{"formula": "CH3C(CH3)OH* on Pt(111)", "xc": "RPBE//rev-vdW-DF2", "remark": "the same calculation in rev-vdW-DF2 missed its lab check", "formation energy taking CH4(g), H2O(g) and H2(g) as reference states [eV]": 3.11}
{"formula": "(103)[010] symmetric tilt grain boundary in C11b MoSi2", "case": "pulled along its normal at 0 K with the lateral lattice held, 36-site bicrystal 3.2 Å across at its narrowest with boundaries 12 Å apart, 450 eV cutoff, strain counted from the clean bicrystal's length", "xc": "r²SCAN", "distance between the Mo-Si neighbours that the load stretches most (at the highest stress) [Å]": 3.04, "radius of the largest empty sphere at the stress maximum, to the nearest atomic centre [Å]": 1.8, "largest in-plane relative displacement of adjacent atoms at the maximum stress [Å]": 0.2}
{"formula": "BN", "sg": "F-43m", "case": "Mn on B's site, charge -1, spin 5/2, about Td symmetry, nucleus: B with 4 N at 1.56 to 1.57 Å, 4.44 Å from the atom with the most spin, mean of 12 alike", "xc": "DD-PBE0 on HSE06 geometries", "a_iso(¹¹B) [MHz]": -0.02, "¹¹B anisotropic hyperfine constant b (A∥ = a + 2b) [MHz]": 0.28, "¹¹B quadrupolar coupling constant CQ [MHz]": 0.07, "net spin within the atom's Voronoi cell [electrons]": 0.000}
{"formula": "zinc-blende Si0.5Ge0.5", "case": "fluorine–oxygen defect pair (F(i)–O(i)), an ordered alloy, charge 0, spin 1/2, about Cs symmetry, nucleus: F with 1 Si at 1.69 Å, part of the defect, 4.48 Å from the atom with the most spin", "xc": "DD-PBE0 on HSE06 geometries", "remark": "this charge is never the stable one; sensitive to the k-mesh", "isotropic ¹⁹F hyperfine coupling constant [MHz]": 16.0, "anisotropic hf coupling A_aniso of ¹⁹F (A∥ = A_iso + 2A_aniso) [MHz]": 16.0, "net spin within the atom's Voronoi cell [electrons]": 0.010}
{"formula": "F⁻ attack on a Si(OSiH3)(OH)2-OSiH3 cluster representing SiO2 with Si–O bond rupture in aqueous medium", "case": "1 explicit waters beyond the reactants, c(etchant) = 1 mol/L, associative", "xc": "ωB97M-V/SMD//B3LYP-D4", "remark": "this method missed its lab check; with so few waters the barrier may be far off", "gas-phase electronic energy term in the Gibbs free energy barrier ΔG‡ at 25 °C [kJ mol⁻¹]": 3.8, "continuum solvation term of the activation Gibbs energy ΔG‡ at 25 °C [kJ mol⁻¹]": 30.9, "ΔZPE‡ at 25 °C [kJ mol⁻¹]": 2.5, "thermal enthalpy part of the Gibbs energy barrier at 25 °C [kJ mol⁻¹]": -3.6, "activation entropy term −TΔS‡ at 25 °C [kJ mol⁻¹]": 12.2}
{"formula": "fluorinated (110) face of rutile-phase SnO2 carrying 9.3 fluorine atoms per square nanometer", "case": "reaction Sn* + 4 F* + iPrOH(g) → Sn vacancy + SnF3(OiPr)(g) + HF(g) at a top Sn atom (originally bonded to 5 O and 1 F), surface area of 1.29 nm² per cell", "xc": "rev-vdW-DF2//r2SCAN+rVV10", "remark": "r2SCAN+rVV10 missed its lab check on which materials etch; sensitive to the slab's thickness", "overall reaction energy, normalised to the number of atoms removed [eV]": 4.78}
{"formula": "amorphous In-Ga oxide (In:Ga = 1:5)", "case": "O atom (bonded to 3 Ga; 2.98 Å from the defect) at interstitial H (charge -1; as a hydroxyl; nearest metals Ga at 2.4 Å, Ga at 2.7 Å, In at 2.7 Å, Ga at 2.8 Å and In at 3.2 Å)", "xc": "LAK on r2SCAN geometries", "remark": "such values missed their lab check; a learned potential made the glass; it may ionize in a larger cell; metals trap two of the electrons, and in HSE06 such forms are almost never as stable as charge +1", "¹⁷O C_Q [MHz]": 4.05}
{"formula": "MgCp2 adsorbed on fluorinated anatase TiO2(101), with 5.2 terminal F and 5.2 bridging F per nm²", "case": "coverage 0.86 per nm², intact", "xc": "r2SCAN+rVV10", "remark": "partly dissociated, with a bond stretched by over 18%; the gap nearly closes, so it's sensitive to the cell and method", "shortest Mg(adsorbate)-F(surface) bond length [Å]": 2.00, "largest Δr(Mg–C) upon adsorption [Å]": 1.418, "largest adsorption-induced change in C-C bond length [Å]": 0.044}